Calculated properties

With DFT (r2SCAN), we obtain for trigonal ScZrZn₂Ga₂ (P3̄m1, No. 164) a wavelength of the dip in R(λ) of 430 nm and a reflectance R(λ_dip) of 42 %. Calculations on orthorhombic Fe₂Co (Cmcm, No. 63) with DFT (r2SCAN) yield a wavelength of the dip in R(λ) of 440 nm and a reflectance R(λ_dip) of 50 %.